Simulation summary

Task: estimate the DFT-PBEsol result for a neutral Hf-site vacancy (VHf) (site 2 of 4) in ordered Hf₀.₈Zr₀.₂S₁.₈Se₀.₂ in P3m1 (pure-element reservoirs, 60-atom supercell) (remark: doubtful: it includes the strain energy of another functional's geometry).
Answer: defect formation enthalpy ΔHf 6.30 eV

Q: What does DFT-HSE06 give for the Ti₃Zn₂N (001) surface in P4₁32 (film 10.1 angstroms in thickness)?
A: The mean density of states in a window of roughly ±0.2 eV centred on EF is 0.601 states/eV per atom.

Task: estimate the DFT-HSE06 result for a (110) slab of Ca₂V₂O₇ (calcium pyrovanadate) in C2/m (film 5.6 angstroms in thickness).
Answer: specific surface energy 0.56 J/m2

Task: estimate the DFT-r2SCAN result for V4CrMn in P4/mmm.
Answer: mean density of states in a window of roughly ±0.4 eV centred on EF 0.844 states/eV per atom

Q: What does rVV10 give for a two-dimensional crystal of TiS₅ in Cmcm (1 ML)?
A: The computed band gap Eg is 0.00 eV.

Task: estimate the DFT-PBEsol result for Sb-site Mo (MoSb) in Y₆Sb₂As₃Te in P-1 (substituted fraction x = 1/6).
Answer: mean density of states in a window of roughly ±0.4 eV centred on EF 0.333 states/eV per atom, spin polarization around the Fermi energy -2.36 % and maximum spin magnetic moment on a single atom 0.555 Bohr magnetons

Task: estimate the DFT-PBEsol result for the Fr₂AgAuCl₆ (100) surface in I4/mmm (film 10.9 angstroms in thickness).
Answer: specific surface energy 0.14 J/m2

Task: estimate the DFT-r2SCAN result for the Cs₂SnCl₂At₂ (100) surface in I4/mmm (film 11.1 angstroms in thickness).
Answer: computed band gap Eg 2.28 eV

Task: estimate the EV93 result for BSe in P-3m1.
Answer: average electron effective mass 0.41 m₀

Task: estimate the DFT-PBEsol result for Fe13InGa2 in Amm2.
Answer: net spin moment 1.82 μB per atom

Q: What does r2SCAN+rVV10 give for the (110) surface of MgLaNiAl in Cmc21 (4.0 Å film)?
A: The specific surface energy is 1.24 J/m2.

Task: estimate the DFT-r2SCAN result for Mo substituting for Mn in MnIr3 in P-6m2 (1 in 9).
Answer: lattice parameter a 2.698 Å, c lattice constant 8.558 Å, ⟨d⟩ from the doped site to its 12 NNs 2.651 Å and per-atom volume change ΔV/V0 0.966 %